First-principles data

compound & space group & case & functional & remark & base-10 logarithm of the solid solubility of chlorine at 100 °C in atoms per matrix atom & base-10 logarithm of the solid solubility of chlorine at 400 °C in atoms per matrix atom & base-10 logarithm of the solid solubility of chlorine at 800 °C in atoms per matrix atom \\
\hline
Ti₂AlN & #194 & point defect Clᵢ, P_Cl₂ = 1 bar, solid solution only, compounds not considered & r2SCAN+rVV10 on rescaled r2SCAN geometries & not checked against measurements & -29.8 & -18.9 & -13.8 \\
Ti2AlC & P63/mmc & interstitial Cl, under 1 bar each of HCl and H2, if no compound forms & r2SCAN+rVV10 on rescaled r2SCAN geometries & not checked against measurements & -26.1 & -17.0 & -12.7 \\